Computed values

Compound & Case & Functional & Remark & Electron–dopant coupling strength (RMS matrix element × cell volume, Δk = 0.45 Å⁻¹, 0.98 eV from the CB edge) [eV Å³] \\
\hline
Br:CdSe in the wurtzite (P6₃mc) phase at [Br] = 1.1×10²¹ cm⁻³ (6.25% of the Se sites) & periodic dopant array, charge state q = 0, cell fixed to the undoped r2SCAN+rVV10 lattice, no SOC & HSE06 on r2SCAN geometries & not checked against measurements & 37 \\